clean Si(111)-2×2 with adatoms, band of the Si-Ge stretch of GeH3 bonded to Si (mixed with the motion of the slab's own bonds; 2 modes per cell) at the reacting site after the step Ge2H6(g) → GeH3* + GeH3* (at an adatom and the nearest rest atom (bare Si and bare Si)), 1.5 nm² cell by DFT-PBEsol (remark: the product may have lower forms) → average length of the stretching bonds 2.384 Å
reaction Ru(Me-amd)2(CO)2* → Ru(Me-amd)2(CO)* + CO* on Ru(10-15) precovered with 1.8 Me-amd per nm², 1.69 nm² cell, Me-amd: N,N'-dimethylacetamidinate by RPBE//rev-vdW-DF2 (remark: the reactant is unbound in this method, so this means little) → activation energy from the adsorbed reactant 0.71 eV
V_O in amorphous In-Zn-O (In:Zn = 1:1 at. ratio), averaged over 5 sites whose O site has 3 In and 1 Zn neighbours, Fermi energy at the CBM, μ taken from ½O₂ by DFT-HSE06 (remark: a learned potential made the glass; not checked against measurements) → formation energy of the defect in the +2 charge state 2.27 eV
8-formula-unit perovskite SrZrO₃ cell containing 2 Nd in place of Sr and 1 vacant Sr site, unstressed, most stable arrangement identified, Pm space group, pseudo-cubic notation with a ≤ b ≤ c by PBEsol on r2SCAN+rVV10 geometries (remark: not checked against measurements) → mean Born effective charge Z*_aa of Nd 4.07 e, mean neodymium dynamical effective charge along the b axis 3.67 e, mean Z*_cc(Nd) 3.80 e, mean Born effective charge Z*_aa of Sr 2.44 e, mean strontium dynamical effective charge along the b axis 2.47 e, mean Z*_cc(Sr) 2.57 e